Calculated properties

| formula | space group | theory | E_f [eV/atom] | measured |
|---|---|---|---|---|
| TbB2C2 | P4/mbm, #127 | r²SCAN | -0.55 | - |
| NaBaP | P-62m | HSE06 | -0.90 | - |
| hexagonal Mn5Si3 | P6_3/mcm, #193 | r²SCAN | -0.38 | formation enthalpy = -231 kJ/mol (298 K) |
| W3O8 | Pbam, #55 | r2SCAN+U | -2.14 | W3O8 (monoclinic): formation enthalpy = -2274 kJ/mol (298 K) |
| DyICl2 | Cmcm, #63 | r2SCAN+rVV10 | -2.31 | - |
| ZrPb2S4 | Pbam, #55 | r²SCAN | -1.14 | - |
| Bi2Si2O7 | C2/m, #12 | r2SCANh | -2.24 | - |
| Be2ZnTe3 | Cc, #9 | r2SCAN+rVV10 | -0.48 | - |
| Sn2TiO6 | P4_2/mnm, #136 | r2SCANh | -2.33 | - |
| Ho3O2Se | P-3m1, #164 | r²SCAN | -2.57 | - |
| Si2BAs | R3m | r²SCAN | 0.08 | - |
| ZrHf2N4 | Pnma, #62 | r2SCAN+rVV10 | -1.88 | - |
| Ga2Sr3As4 | C2/c, #15 | r2SCAN+rVV10 | -1.06 | - |
| BaCaGa4O8 | P-31m | HSEsol | -2.40 | - |
| TlTc2Hf3 | P4/mmm, #123 | r²SCAN | -0.41 | - |
| In3Ba7O2 | Cmmm, #65 | rev-vdW-DF2 | -1.19 | - |
| BeHg2Te3 | Cmc2_1, #36 | r²SCAN | -0.27 | - |
| Fe7Pt6 | R-3m | r²SCAN | -0.19 | - |
| TaTlSe3 | Pnma, #62 | r2SCAN+rVV10 | -0.76 | - |
| TlNa2Cl3 | P-3m1, #164 | optB86b-vdW | -1.70 | - |
| TcTa8 | I4/mmm, #139 | r2SCAN+rVV10 | -0.13 | - |
| distrontium rhodate (Sr2RhO4) | I4/mmm, #139 | r²SCAN | -2.21 | - |
| In3CuP2S2 | P-4m2, #115 | r2SCAN+rVV10 | -0.48 | - |
| LiGaSe2 | Pna21 | r2SCAN+rVV10 | -1.04 | - |
| Bi3Ga4As | I-42m, #121 | r2SCAN+rVV10 | -0.08 | - |
| TiBa2S4 | Pnma, #62 | r2SCAN+rVV10 | -2.14 | - |
| Cs2Cd3Te4 | Ibam | r2SCAN+rVV10 | -0.87 | - |
| Ga12CaO19 | P6_3mc, #186 | r²SCAN | -2.15 | - |
| Li5SbO5 | C2/c, #15 | r²SCAN | -2.04 | - |
| Fe4NiZnO8 | F-43m, #216 | r2SCAN+U | -1.59 | - |
| thulium oxysulfide (Tm2O2S) | P-3m1, #164 | HSE06 | -3.42 | - |
| Rb3Ga2As2 | Immm | vdW-DF-cx | -0.41 | - |